GdScCl6 (C2, No. 5) / r²SCAN+rVV10 / first-neighbor distance r(Sc–Cl): 2.49 angstrom / first-neighbor distance r(Gd–Cl): 2.67 angstrom
LiCa2LaTe4 (P2/m, No. 10) / r²SCAN+rVV10 shifted to the HSE06 gap / computed absorption onset relative to the band gap: 1.07 eV / direct absorption onset at α = 10 μm⁻¹: 2.90 eV / direct optical absorption coefficient α at λ = 589 nm: 0.22 per μm / η_max of an ideal 0.5 μm thick solar cell (direct transitions only): 9.3 %
Zr5Sb (C2/m, No. 12) / r2SCAN / electric field gradient V_zz at Sb: -5.07 ×10²¹ V/m² / asymmetry parameter of the electric field gradient at Sb: 0.33 / magnitude of e²qQ/h at the Sb site: 66.6 MHz / max. NQR freq. (Sb): 19.6 MHz
Gd2Hf2O5S2 (I4/mmm, No. 139) / r2SCAN / effective mass of electrons: 1.10 m0